Calculated properties

SF6 precursor or reactant on a fluorinated hexagonal wurtzite ZnO(10-10) surface with 11.9 fluorine atoms per nm², molecularly adsorbed at 0.75 per nm²
functional: r2SCAN+rVV10
remark: the surface is metastable, as it has a lower form
minimum non-bonding separation of adsorbate F from surface Zn: 2.92 Å
largest change in S-F bond length on adsorption: 0.011 Å